Simulation summary

Sc2SiTe (space group R-3m) was studied in r²SCAN, where its B_0 equals 72 GPa.

SmB3O6 (space group C2/c) was studied in r²SCAN, where its B_0 equals 137 GPa.

Within r2SCAN+rVV10, NaLaSe4 (space group P4/nbm) is found to have a B_0 of 39 GPa.

Within r²SCAN, Cd2OS (space group I-42d) is found to have a B_0 of 81 GPa.

MoGeSi (space group P4/nmm) was studied in r²SCAN, where its B_0 equals 194 GPa.

Within r2SCAN+U, Cr8O21 (space group P-1) is found to have a B_0 of 29 GPa.

Sn4SbSe7 (space group P-3m1) was studied in r2SCAN+rVV10, where its B_0 equals 38 GPa.

CuPdO2 (space group Pmna) was studied in r²SCAN, where its B_0 equals 174 GPa.

Within r²SCAN, SrZnSb2 (space group Pnma) is found to have a B_0 of 40 GPa.

Within r²SCAN, HgCd5O6 (space group C2/m) is found to have a B_0 of 145 GPa.

Sc3Zn2Al (space group Cmmm) was studied in GGA-PBEsol, where its B_0 equals 83 GPa.

Within r²SCAN, delafossite AgCoO2 (space group R-3m) (no spin) is found to have a B_0 of 188 GPa.

Hf7ZrO16 (space group P1) was studied in r²SCAN, where its B_0 equals 220 GPa.

Sr2CuO2Br (space group R-3m) was studied in r2SCAN+U+rVV10, where its B_0 equals 56 GPa.

Within r2SCAN+rVV10, Sc2OsPd (space group Fm-3m) is found to have a B_0 of 156 GPa.

SrSmAl3O7 (space group Cmm2) was studied in r²SCAN, where its B_0 equals 120 GPa.

Within r2SCAN+rVV10, MgAgBi (space group F-43m) is found to have a B_0 of 61 GPa.

Within GGA-PBEsol, La4Ni2InB6 (space group R-3m) is found to have a B_0 of 90 GPa.

Within r2SCAN+rVV10, Mg2ZrSn (space group P4/mmm) is found to have a B_0 of 75 GPa.

HfTi2C3 (space group Immm) was studied in r²SCAN, where its B_0 equals 252 GPa.

CrCo6Ga5 (space group Cmmm) was studied in r²SCAN, where its B_0 equals 182 GPa.

La2TmSi2 (space group P4/mbm) was studied in r2SCAN+rVV10, where its B_0 equals 71 GPa.

Within r²SCAN, AlSiSe3 (space group R-3) is found to have a B_0 of 28 GPa.

Sc4InN3 (space group P63/mmc) was studied in r²SCAN, where its B_0 equals 143 GPa.